First-principles data

1. reaction MoH2Cp2* → MoH2(Cp)* + (Cp)* on Mo(110) precovered with 4.6 H per nm², simulation cell of 1.75 nm² in the surface plane: RPBE//rev-vdW-DF2 intrinsic activation energy of the surface step, from the adsorbed reactant 0.18 eV, transition-state energy relative to the gas-phase reactant -2.08 eV
2. reaction Al(Me-amd)Cl2* → AlCl2* + Me-amd* on Al-terminated θ-CuAl2(001), Me-amd: N,N'-dimethylacetamidinate: rev-vdW-DF2 (remark: this method missed its lab check) intrinsic activation energy of the surface step, from the adsorbed reactant 0.51 eV, transition-state energy relative to the gas-phase reactant -1.39 eV
3. decomposition of adsorbed SiI$_{3}$OCH(CH$_{2}$N(CH$_{3}$)$_{2}$)(CH$_{3}$) to adsorbed SiI$_{2}$OCH(CH$_{2}$N(CH$_{3}$)$_{2}$)(CH$_{3}$) and adsorbed I over the Ni/Si-terminated (111) surface of NiSi: RPBE//rev-vdW-DF2 (remark: it probably has a faster way to split) intrinsic activation energy of the surface step, from the adsorbed reactant 0.41 eV, transition-state energy relative to the gas-phase reactant 0.49 eV
4. the reaction CFCO* → CCO* + F* on Cu(111): r2SCAN+rVV10//rev-vdW-DF2 (remark: the same calculation in rev-vdW-DF2 missed its lab check) intrinsic activation energy of the surface step, from the adsorbed reactant 0.44 eV
5. the reaction SiBr2Cl2* → SiBrCl2* + Br* on Si-terminated tetragonal MoSi2(112): RPBE//rev-vdW-DF2 (remark: the reactant is unbound in this method, so this means little) intrinsic activation energy of the surface step, from the adsorbed reactant 0.67 eV
6. N,N'-dimethylacetamidinate transfer from adsorbed Al(CH$_{3}$CH(CH$_{2}$)CH$_{3}$)(Me-amd) to the Al/Ir-terminated IrAl(110) surface leaving adsorbed Al(CH$_{3}$CH(CH$_{2}$)CH$_{3}$), Me-amd: N,N'-dimethylacetamidinate: rev-vdW-DF2 (remark: this method missed its lab check) intrinsic activation energy of the surface step, from the adsorbed reactant 0.70 eV
7. dissociation of adsorbed C2 into 2 C adatoms on Rh(211): rev-vdW-DF2 (remark: this method missed its lab check) intrinsic activation energy of the surface step, from the adsorbed reactant 1.45 eV
8. reaction Mo(N(CH3)2)2(NH)* → Mo(HN(CH3)2)(N(CH3)2)N* on Mo/N-terminated β-Mo2N(001): optB88-vdW//rev-vdW-DF2 (remark: the same calculation in rev-vdW-DF2 missed its lab check) intrinsic activation energy of the surface step, from the adsorbed reactant 1.51 eV
9. reaction Ti(CH3CH(CH3)O)3* → Ti(CH3CH(CH3)O)2* + CH3CH(CH3)O* on Al-terminated γ-TiAl(110): optB88-vdW//rev-vdW-DF2 (remark: the same calculation in rev-vdW-DF2 missed its lab check; the program warned about an electronic state) intrinsic activation energy of the surface step, from the adsorbed reactant 0.90 eV
10. the reaction C2H6* → C2H5* + H* on Ir(211): optB88-vdW//rev-vdW-DF2 (remark: the same calculation in rev-vdW-DF2 missed its lab check) intrinsic activation energy of the surface step, from the adsorbed reactant 0.28 eV, transition-state energy relative to the gas-phase reactant -0.11 eV
11. the reaction SiO* → O* + Si* on Si-terminated tetragonal WSi2(112): r2SCAN+rVV10//rev-vdW-DF2 (remark: the same calculation in rev-vdW-DF2 missed its lab check) intrinsic activation energy of the surface step, from the adsorbed reactant 0.34 eV, transition-state energy relative to the gas-phase reactant -2.47 eV
12. H atom transfer from adsorbed CH$_{3}$C(CH$_{2}$)OH to the Al-terminated RuAl(100) surface, leaving CH$_{3}$C(CH)OH*: RPBE//rev-vdW-DF2 intrinsic activation energy of the surface step, from the adsorbed reactant 1.44 eV, transition-state energy relative to the gas-phase reactant 0.91 eV